First-principles data

formula & system & functional & remark & E$_{T}$,vert(+1→0) − E$_{V}$(Si$_{0.5}$Ge$_{0.5}$) [eV] & E$_{rel}$ (q: +1 → 0, after the vertical transition) [eV] & ΔQ (+1/0) [amu^½ Å] \\
\hline
vacant Ge site near the interface between a SiO$_{2}$ layer and the underlying Si$_{0.5}$Ge$_{0.5}$(001) held at the in-plane lattice constant of Si & d$_{int}$ = 6.4 Å in Si$_{0.5}$Ge$_{0.5}$ (interface #1), 1NN shell: 2 Ge, 2 Si & hybrid DFT (HSE06) & one site in one model; one charge is only metastable; a nearby site is lower; a lower state of another sort isn't counted; this method missed its lab check & -0.15 & 0.22 & 8.5 \\